Compound, Space group, Case, Method, Remark, Result, measured
InGaP₂, P3m1, +2.4% biaxial (0001) strain at constant perpendicular cell length, r²SCAN, -, lowest optical-branch frequency at the BZ center (negative for an imaginary mode) 68.38 1/cm, -
LaHg₂, P6/mmm, -3% biaxial (0001) strain at constant perpendicular cell length, r²SCAN, -, lowest optical-branch frequency at the BZ center (negative for an imaginary mode) 46.29 1/cm, -
Hf2Nb5N7, C2/m, -, PET-OMAD-S (machine-learned potential), -, lowest optical-branch frequency at the BZ center (negative for an imaginary mode) -206.8 1/cm, -
hexagonal ZnTe, P6₃mc, -, PBE, -, lowest optical-branch frequency at the BZ center (negative for an imaginary mode) 43.10 1/cm, -
TlIn₂P₃, P3m1, +1.5% [1-100] uniaxial strain, SevenNet-l3i5 (machine-learned potential), -, lowest optical-branch frequency at the BZ center (negative for an imaginary mode) 44.38 1/cm, -
Sc₅InN₆, P2/m, +2% [010] uniaxial strain, r²SCAN, -, lowest optical-branch frequency at the BZ center (negative for an imaginary mode) 122.0 1/cm, -
SiGe, P-6m2, -1.6% [11-20] uniaxial strain, PBE, -, lowest optical-branch frequency at the BZ center (negative for an imaginary mode) 52.05 1/cm, -
L10 TiGa, P4/mmm, "(001) biaxial strain, ε = +1.2%", PBEsol, -, lowest optical-branch frequency at the BZ center (negative for an imaginary mode) 201.6 1/cm, -
Bi₂O₂Se, I4/mmm, -0.8% [001] uniaxial strain, PET-OMat-S+D3(BJ) (machine-learned potential), -, lowest optical-branch frequency at the BZ center (negative for an imaginary mode) 59.72 1/cm, -
Ti₂Pt₂SiGe, P-4m2, -1.2% [100] uniaxial strain, PBEsol, -, lowest optical-branch frequency at the BZ center (negative for an imaginary mode) 112.6 1/cm, -
HfZrNbN3, P3m1, -, PET-OMat-S (machine-learned potential), -, lowest optical-branch frequency at the BZ center (negative for an imaginary mode) 113.9 1/cm, -
GeSi₂, P3m1, -2% [0001] uniaxial strain, PBEsol, -, lowest optical-branch frequency at the BZ center (negative for an imaginary mode) 67.70 1/cm, -
WMoO₆, P4mm, -, LDA, -, lowest optical-branch frequency at the BZ center (negative for an imaginary mode) -802.6 1/cm, -
WTeSe, -, two-dimensional crystal, PBEsol, -, lowest optical-branch frequency at the BZ center (negative for an imaginary mode) 81.12 1/cm, -
TlBiS₂, R-3m, +1.5% biaxial (0001) strain at constant perpendicular cell length, PBE, -, lowest optical-branch frequency at the BZ center (negative for an imaginary mode) 35.54 1/cm, -
Cd₂SeTe, R3m, "(0001) biaxial strain, ε = +1%", PET-MAD-S 1.6+D3(BJ) (machine-learned potential), -, lowest optical-branch frequency at the BZ center (negative for an imaginary mode) 26.32 1/cm, -
stishovite (SiO₂), -, -2.4% [110] uniaxial strain, PBEsol, -, lowest optical-branch frequency at the BZ center (negative for an imaginary mode) 211.6 1/cm; direction-averaged optical dielectric constant 3.457, "unstrained SiO2 (α-quartz, P3121): electronic permittivity = 2.4"
Hf₄Mo₃C₃N₄, I4mm, -, PET-OMat-S (machine-learned potential), -, lowest optical-branch frequency at the BZ center (negative for an imaginary mode) -130.7 1/cm, -
NbSe₂, -, "two-dimensional crystal, under an in-plane biaxial strain of +1.5%", LDA, -, lowest optical-branch frequency at the BZ center (negative for an imaginary mode) 129.0 1/cm, -
NiAs-type SnCu, P63/mmc, +0.5% uniaxial strain along [0001], PBEsol, -, lowest optical-branch frequency at the BZ center (negative for an imaginary mode) 115.2 1/cm, -
Si₂GeSn, P3m1, "(0001) biaxial strain, ε = -3%", PBE, -, lowest optical-branch frequency at the BZ center (negative for an imaginary mode) 54.68 1/cm, -
SnSi₇, P-43m, "(001) biaxial strain, ε = +0.5%", PET-OMAD-S (machine-learned potential), -, lowest optical-branch frequency at the BZ center (negative for an imaginary mode) 83.40 1/cm, -
AsGa₂N₃, Imm2, in the InGa₂N₃ lattice, MACE-MPA-0+D3(BJ) (machine-learned potential), -, lowest optical-branch frequency at the BZ center (negative for an imaginary mode) -39.97 1/cm, -
wurtzite AlP, -, -, WC, -, lowest optical-branch frequency at the BZ center (negative for an imaginary mode) 99.18 1/cm, -
InP, -, "(001) biaxial strain, ε = -3%", RPBE, -, lowest optical-branch frequency at the BZ center (negative for an imaginary mode) 282.8 1/cm, -
rhombohedral BaTiO₃, -, -, rigid-ion Morse (force field), doubtful, lowest optical-branch frequency at the BZ center (negative for an imaginary mode) 191.7 1/cm, -
KLiHfN₂, P-4m2, -, PET-OMat-S (machine-learned potential), -, lowest optical-branch frequency at the BZ center (negative for an imaginary mode) 82.13 1/cm, -
TiSi₃C₄, R3m, -, GFN1-xTB (tight binding), -, lowest optical-branch frequency at the BZ center (negative for an imaginary mode) 112.4 1/cm, -
tetradymite-type Sb₂SeTe₂, -, -, LDA, -, lowest optical-branch frequency at the BZ center (negative for an imaginary mode) 50.66 1/cm, -
Sc₂CO, R3m, -, PBE, -, lowest optical-branch frequency at the BZ center (negative for an imaginary mode) 134.1 1/cm, -
NbFe₂Al, Fm-3m, in the VFe₂Al lattice, PBE, -, lowest optical-branch frequency at the BZ center (negative for an imaginary mode) 277.4 1/cm, -
WSSe, -, two-dimensional crystal, PET-OMat-S+D3(BJ) (machine-learned potential), -, lowest optical-branch frequency at the BZ center (negative for an imaginary mode) 199.1 1/cm, -